formula; symmetry; case; method; result
monoclinic H1 O1 S1 Y1; P2_1/m, no. 11; (010) surface, 3.9 Å film; HISS; conduction band minimum below the vacuum level 1.40 eV
monoclinic Ca4 S5 Sr1; C2/m, no. 12; (100) surface, 11.6 Å film; DFT (r2SCAN); surface energy σ 1.32 J m⁻²
MgCoGa2; -; (010) film, about 7 Å thick (on the ordered crystal's own axes), with Sn for the outermost Ga; DFT (LDA); D(E) averaged from about 0.2 eV below to about 0.2 eV above E_F 0.685 states/eV per atom
tetragonal Ca2 Pd2 Sr1; P4/mbm, no. 127; -; DFT (r2SCAN); "lattice parameter along the a axis 8.012 Å; c-axis length 4.166 Å; ρ 4.727 g/cm^3; average nearest-neighbour interatomic distance 3.001 Å; shortest interatomic contact 2.844 Å"